{"compound": "gaseous YCl2(NMe2)", "system": "name: dichloro(dimethylamido)yttrium", "method": "ωB97M-V//ωB97X-D3(BJ)", "N 2p AO contribution to the ionized MO (vertical ionization) [%]": 68, "H 1s AO contribution to the ionized MO (vertical ionization) [%]": 17, "Y 4d AO contribution to the ionized MO (vertical ionization) [%]": 8, "RMS radius of the vertically ionized orbital [Å]": 1.5}
{"compound": "gaseous GeCl2(NEtMe)", "system": "name: dichloro(ethylmethylamido)germanium", "method": "ωB97M-V//ωB97X-D3(BJ)", "remark": "spin-contaminated", "N 2p AO contribution to the ionized MO (vertical ionization) [%]": 50, "Cl 3p AO contribution to the ionized MO (vertical ionization) [%]": 12, "Ge 4s AO contribution to the ionized MO (vertical ionization) [%]": 12, "Ge 4p AO contribution to the ionized MO (vertical ionization) [%]": 10, "H 1s AO contribution to the ionized MO (vertical ionization) [%]": 8, "C 2p AO contribution to the ionized MO (vertical ionization) [%]": 4}
{"compound": "gaseous Cu(nacnac)(CNMe)", "system": "name: (N,N'-dimethyl-2,4-pentanediiminato)(methyl isocyanide)copper", "method": "ωB97M-V//ωB97X-D3(BJ)", "N 2p AO contribution to the ionized MO (vertical ionization) [%]": 47, "C 2p AO contribution to the ionized MO (vertical ionization) [%]": 44, "H 1s AO contribution to the ionized MO (vertical ionization) [%]": 6, "RMS radius of the vertically ionized orbital [Å]": 2.1}
{"compound": "gaseous Si(OMe)3(Me-amd)", "system": "name: (N,N'-dimethylacetamidinato)trimethoxysilane", "method": "ωB97M-V//ωB97X-D3(BJ)", "N 2p AO contribution to the ionized MO (vertical ionization) [%]": 80, "H 1s AO contribution to the ionized MO (vertical ionization) [%]": 10, "C 2p AO contribution to the ionized MO (vertical ionization) [%]": 6, "RMS radius of the vertically ionized orbital [Å]": 1.9}